When orthorhombic Hf2Co2Sn (Cmmm, No. 65) is calculated with r2SCAN, the plasma frequency is 3.23 eV, the rms Fermi velocity is 3.42 ×10⁵ m/s, the resistivity times mean free path is 18.1 ×10⁻¹⁶ Ω m², the lowest plasma frequency is 1.81 eV, the highest plasma frequency is 4.18 eV and the resistivity times mean free path along best axis is 11.8 ×10⁻¹⁶ Ω m².

When BaCa3Mg8 (R3m) is calculated with r2SCAN, the plasma frequency is 3.47 eV, the rms Fermi velocity is 4.22 ×10⁵ m/s, the resistivity times mean free path is 19.4 ×10⁻¹⁶ Ω m², the lowest plasma frequency is 3.40 eV, the highest plasma frequency is 3.51 eV and the resistivity times mean free path along best axis is 18.9 ×10⁻¹⁶ Ω m².

When hexagonal TaIrGa (P-6m2, No. 187) is calculated with r2SCAN, the plasma frequency is 5.98 eV, the rms Fermi velocity is 7.72 ×10⁵ m/s, the resistivity times mean free path is 10.7 ×10⁻¹⁶ Ω m², the lowest plasma frequency is 4.97 eV, the highest plasma frequency is 7.61 eV and the resistivity times mean free path along best axis is 6.33 ×10⁻¹⁶ Ω m².

When Ag2AuGa2 (C2/c) is calculated with r2SCAN, the plasma frequency is 5.62 eV, the rms Fermi velocity is 9.22 ×10⁵ m/s, the resistivity times mean free path is 15.2 ×10⁻¹⁶ Ω m², the lowest plasma frequency is 4.71 eV, the highest plasma frequency is 6.68 eV and the resistivity times mean free path along best axis is 11.3 ×10⁻¹⁶ Ω m².

When tetragonal Hf4PtGa (P4/mcc, No. 124) is calculated with r2SCAN, the plasma frequency is 3.17 eV, the rms Fermi velocity is 2.75 ×10⁵ m/s, the resistivity times mean free path is 15.0 ×10⁻¹⁶ Ω m², the lowest plasma frequency is 2.62 eV, the highest plasma frequency is 4.06 eV and the resistivity times mean free path along best axis is 10.0 ×10⁻¹⁶ Ω m².

We ran r2SCAN on trigonal Ca2Cu7Al12 (P-3, No. 147) and found that its plasma frequency is 4.65 eV, its rms Fermi velocity is 6.70 ×10⁵ m/s, its resistivity times mean free path is 16.2 ×10⁻¹⁶ Ω m², its lowest plasma frequency is 4.15 eV, its highest plasma frequency is 5.52 eV and its resistivity times mean free path along best axis is 11.7 ×10⁻¹⁶ Ω m².

We ran r2SCAN on ScIrZn2 (I4/mmm) and found that its plasma frequency is 5.54 eV, its rms Fermi velocity is 7.57 ×10⁵ m/s, its resistivity times mean free path is 12.6 ×10⁻¹⁶ Ω m², its lowest plasma frequency is 4.60 eV, its highest plasma frequency is 5.95 eV and its resistivity times mean free path along best axis is 10.9 ×10⁻¹⁶ Ω m².

When orthorhombic Fe4B3 (Pnma, No. 62) is calculated with r2SCAN, the plasma frequency is 2.73 eV, the rms Fermi velocity is 2.46 ×10⁵ m/s, the resistivity times mean free path is 18.1 ×10⁻¹⁶ Ω m², the lowest plasma frequency is 1.91 eV, the highest plasma frequency is 3.22 eV and the resistivity times mean free path along best axis is 14.4 ×10⁻¹⁶ Ω m².

We ran r2SCAN on hexagonal HoCo3B2 (P6/mmm, No. 191) and found that its plasma frequency is 3.03 eV, its rms Fermi velocity is 3.36 ×10⁵ m/s, its resistivity times mean free path is 19.9 ×10⁻¹⁶ Ω m², its lowest plasma frequency is 1.96 eV, its highest plasma frequency is 4.46 eV and its resistivity times mean free path along best axis is 9.46 ×10⁻¹⁶ Ω m².

We ran r2SCAN on hexagonal MgNi2Sn (P63/mmc, No. 194) and found that its plasma frequency is 5.81 eV, its rms Fermi velocity is 5.86 ×10⁵ m/s, its resistivity times mean free path is 8.83 ×10⁻¹⁶ Ω m², its lowest plasma frequency is 4.41 eV, its highest plasma frequency is 6.40 eV and its resistivity times mean free path along best axis is 7.61 ×10⁻¹⁶ Ω m².

When orthorhombic YRh4Si2 (Pnma, No. 62) is calculated with r2SCAN, the plasma frequency is 2.24 eV, the rms Fermi velocity is 2.87 ×10⁵ m/s, the resistivity times mean free path is 30.3 ×10⁻¹⁶ Ω m², the lowest plasma frequency is 1.75 eV, the highest plasma frequency is 2.96 eV and the resistivity times mean free path along best axis is 17.8 ×10⁻¹⁶ Ω m².

When CuPdAsO6 (P-31c) is calculated with r2SCAN, the plasma frequency is 1.33 eV, the rms Fermi velocity is 1.51 ×10⁵ m/s, the resistivity times mean free path is 45.1 ×10⁻¹⁶ Ω m², the lowest plasma frequency is 1.09 eV, the highest plasma frequency is 1.71 eV and the resistivity times mean free path along best axis is 26.9 ×10⁻¹⁶ Ω m².